First-principles data

vanadium pentoxide (V2O5) (Pnma), (001) surface, a half layer of O termination above O, O, V, 2 O, V, V, 2 O, V, O, O, 2 O and O by r²SCAN+rVV10 → surface energy 0.21 J m-2
MgB2C2 (Pnnm), (010) surface, a half layer of Mg termination above BC, from the bulk band edges by r²SCAN → electron affinity 0.83 eV
Ba3Y2Cu2PtO10 (C2/m) by r²SCAN → heat of formation -2.41 eV per atom
dicalcium hexaborate (Ca2B6O11) (P21/c), C_O defect, site 4e at 0.11 0.64 0.03 by r²SCAN with HSE06 band edges (remark: further charges may be stable) → emission linewidth at 300 K for electron capture by the 0 charge state 0.85 eV
tetragonal Zr2Fe, (211) surface, Fe termination above Zr by r²SCAN → work function 3.80 eV
Sm$_2$CoScO$_6$ (P2$_1$/c), Mg dopant on a Sm site by r²SCAN with HSE06 band edges (remark: further charges may be stable) → zero-phonon energy for electron capture at a centre of charge 0 3.63 eV, E_rel (e⁻ capture at q = 0) 0.63 eV, average phonon energy for electron capture in charge state 0 77 meV, Huang–Rhys factor S (lower bound, electron capture, q = 0) 8.2, classical barrier for electron capture by multiphonon emission at a center of charge 0 3.57 eV, photoluminescence peak energy for radiative recombination of a conduction-band electron with the defect in charge state 0 3.00 eV
BaAl2Te4 (P4/nbm), Mg_Al defect, site 2d at 0.75 0.25 0.5 by r²SCAN+rVV10 with HSE06 band edges (remark: further charges may be stable) → number of unpaired electrons (q = 0) 1, number of unpaired electrons (q = -1) 0.00
Ta6O13(TeO3)2 (P63/m), Te_i defect by r²SCAN+rVV10 with HSE06 band edges (remark: further charges may be stable) → ε(2+/4+) − E_v 2.13 eV, E_c − ε(2+/4+) 2.21 eV, ε(-/2+) − E_v 2.71 eV, E_c − ε(-/2+) 1.62 eV, ε(2-/-) − E_v 3.03 eV, E_c − ε(2-/-) 1.31 eV